Simulation summary

[r²SCAN] P segregated at the Σ5 (310)[001] symmetric tilt grain boundary in fcc Cu, one solute atom per 0.81 nm² (remark: only its sign was checked against measurements): Rice-Wang change in work of separation per solute atom, solute left in its as-cleaved position (negative if embrittling) = -0.59 eV, change in work of separation per unit area (solute left in its as-cleaved position) = -0.12 J m-2
[r2SCAN+rVV10] Pca2_1 ZrO2 (100) slab in vacuum (2 cation layers), polar axis c, in-plane lattice relaxed, with areas as cut, bare (remark: not checked against measurements; the film left that phase as it relaxed, and what it became depends on the search; the k-mesh can miss a band edge): energy from the valence band maximum to the vacuum level (average of both surfaces) = 8.59 eV, electron affinity χ (two-surface average) = 3.51 eV, calculated energy band gap (counting any surface states) = 5.08 eV
[LAK on r2SCAN geometries] amorphous In-Ga-O with In:Ga = 1:2, Ga atom (neighbours O at 1.79, 1.86, 1.86 and 1.89 Å; nearest metal Ga at 3.10 Å; 3.91 Å from the defect) at an O vacancy (charge +1; the missing O was bonded to 3 Ga; nearest metals Ga at 1.6 Å, Ga at 1.9 Å, Ga at 2.2 Å, In at 3.2 Å and Ga at 3.7 Å) (remark: not checked against measurements; a learned potential made the glass; the isotropic part lacks core polarization; this form is never the stable one in HSE06): A_iso(⁶⁹Ga) = 75.1 MHz, principal hyperfine parameter A_ii(⁶⁹Ga), smallest by absolute value = 71.9 MHz, ⁶⁹Ga hyperfine coupling A_yy (intermediate-magnitude principal value) = 72.1 MHz, principal ⁶⁹Ga hyperfine coupling constant of largest magnitude = 81.4 MHz
[r2SCAN molecular dynamics] Si (Fd-3m, No. 227), Si primary knock-on atom (PKA), bonded to 4 Si, 144-atom cell at 0 K, kicked about 3° off [311], 32° from pointing at a bonded neighbour, on a line that passes 1.2 Å from the Si atom 2.0 Å ahead, one trajectory after a recoil of 11.9 eV (remark: an atom ends near the limit at which its site counts as vacant; from the last frame, without relaxing): number of surviving Si vacancies = 0.00
[rev-vdW-DF2] *CCHOH → *CCHO + *H over Ir(111): O-H separation at the saddle point for the dissociating bond = 1.35 Å, rigid-slab imaginary frequency at the first-order saddle point, given as a positive number = 1148 cm-1, q_Bader(ads) at the TS = -0.17 e, zero-point energy correction to the forward activation energy = -0.17 eV
[r2SCAN-D4/SMD//B3LYP-D4] aqueous reaction with reactants SiH2F2 and H2O2 and products H2O and SiHF2(OH), undissociated molecules at 1 mol/L in pure water, no explicit solvent (remark: checked against only a few measurements): free energy of reaction ΔG_r (T = 25 °C) = -452.2 kJ/mol
[HSE06 on r2SCAN geometries] amorphous Ga-Zn-O with Ga:Zn = 5:1, O atom (bonded to 3 Ga and 1 Zn; to 2 Ga and 1 Zn without the defect; 2.98 Å from the defect) at interstitial H (charge -1; as a hydroxyl; nearest metals Ga at 2.3 Å, Zn at 2.4 Å, Ga at 2.5 Å, Ga at 2.6 Å and Ga at 2.7 Å) (remark: such values missed their lab check; a learned potential made the glass; metals trap two of the electrons, and in HSE06 such forms are almost never as stable as charge +1; includes a lasting rearrangement of the glass; the sign means little, as η is near 1): nuclear quadrupole coupling constant C_Q of ¹⁷O = -1.51 MHz
[scalar-relativistic r2SCAN] isolated neutral C–Mg atom pair, lowest electronic state found: energy gap between the two lowest electronic configurations found at 1.4 Å = 0.36 eV, energy gap between the two lowest electronic configurations found at 1.5 Å = 0.36 eV, energy gap between the two lowest electronic configurations found at 1.6 Å = 0.35 eV, energy gap between the two lowest electronic configurations found at 1.8 Å = 0.37 eV, energy gap between the two lowest electronic configurations found at 2 Å = 0.41 eV
[r2SCAN+rVV10] AlMe2Cl adsorbed on β-Si3N4(0001) with 6.0 F and 6.0 NH per nm², coverage 0.67 per nm², intact: distortion energy of the surface on adsorption = 0.12 eV, molecular deformation energy on adsorption = 0.14 eV, adsorbate-surface interaction energy relative to the deformed fragments = -1.16 eV, nonlocal correlation contribution to the adsorption energy (dispersion) = -0.32 eV
[RPBE//rev-vdW-DF2] atomic Al adsorbed on Al-terminated θ-CuAl2(001) precovered with 2.7 dmap per nm², 1.83 nm² cell, dmap: 1-dimethylamino-2-propoxide (remark: the same calculation in rev-vdW-DF2 missed its lab check on clean surfaces; the surface itself rearranges; the search may have missed a lower arrangement of the layer; the clean surface's cell may differ in width): adsorption energy relative to that on the clean surface (positive = destabilized) = 0.25 eV
[PBE0-D3(BJ)//ωB97X-D3(BJ)] the gas-phase dissociation NbOCl2 → NbOCl + Cl (remark: not checked against measurements): bond dissociation energy D_0 = 4.78 eV
[r²SCAN] oxygen vacancy in low-density amorphous InGaZnO4 (5.53 g/cm³), 168-atom sample no. 8 (remark: a learned potential made the glass; not checked against measurements; the RPA puts such levels lower in energy): E_c − E(+2/0), lowest-energy site for each charge state = -0.08 eV
[harmonic transition-state theory on RPBE//rev-vdW-DF2] the reaction Al(CH3)3Cl* → Al(CH3)2Cl* + CH3* on Rh(111) (remark: a pose with a barely broken bond is lower; an earlier saddle may be higher): decadic logarithm of the forward rate coefficient in s⁻¹ at 200 °C = 12.0, decadic logarithm of the forward rate coefficient in s⁻¹ at 300 °C = 12.2, decadic logarithm of the forward rate coefficient in s⁻¹ at 400 °C = 12.3
[transition-state theory on optB88-vdW//r2SCAN+rVV10] amorphous SiO2 with 4.1 OH per 100 Å² of surface, reaction O-H* + Hf(NMe2)4 → O-Hf(NMe2)3* + HNMe2 (Hf(NMe2)4 = tetrakis(dimethylamido)hafnium) at a full inhibitor layer of butylphosphonic acid (bound by BuPO3H2 + OH* → PC4H10O3* + H2O; 3.4 per nm²), less one molecule per cell,, 1.45 nm² cell, gas at 10 Pa (remark: not checked against measurements; a higher saddle may lie on the way; an unconfirmed saddle; one patch of a glass that a learned potential made; the slab has a lower form; with estimated vibrations): log10 of the first-order rate constant for reaction of the adsorbed species, in s⁻¹, at 250 °C = 9.1
[transition-state theory on r2SCAN+rVV10] amorphous Si2N2O with 1.7 NH2, 3.4 OH and 3.4 NH per nm², reaction O-[C3H9Si]* + MoO2Cl2 → O-MoOCl2(O[C3H9Si])* at a full inhibitor layer of (dimethylamino)trimethylsilane (bound by SiMe3(NMe2) + H* → SiC3H9* + C2H7N; 2.5 per nm²), 1.18 nm² cell, gas at 10 Pa (remark: not checked against measurements; its edge-sharing tetrahedra may be unusually reactive; one patch of a glass that a learned potential made; the product can fall back, so it assumes a further step that takes 1 s; the slab has a lower form; with estimated vibrations): log₁₀ of the net reaction rate per surface site (s⁻¹) at 250 °C, side reactions ignored = -14.1, log₁₀ of the net reaction rate per surface site (s⁻¹) at 400 °C, side reactions ignored = -12.6, log₁₀ of the net reaction rate per surface site (s⁻¹) at 550 °C, side reactions ignored = -12.9
[transition-state theory on r2SCAN+rVV10] amorphous HfO2 with 6.7 OH per 100 Å² of surface, methoxo(methyl)bis(methylcyclopentadienyl)hafnium adsorbed on a full inhibitor layer of (dimethylamino)trimethylsilane (bound by SiMe3(NMe2) + H* → SiC3H9* + C2H7N; 2.5 per nm²), less one molecule per cell,, 1.19 nm² cell (remark: not checked against measurements; one patch of a glass that a learned potential made; with estimated vibrations): Arrhenius activation energy E_a,des for desorption of the intact molecule, T = 250 °C = 1.01 eV, log10(A_des / s⁻¹) for molecular desorption at 250 °C = 18.8, base-10 logarithm of the rate constant for desorption of the intact molecule in s⁻¹ at 150 °C = 6.6, base-10 logarithm of the rate constant for desorption of the intact molecule in s⁻¹ at 250 °C = 9.0, base-10 logarithm of the rate constant for desorption of the intact molecule in s⁻¹ at 350 °C = 10.5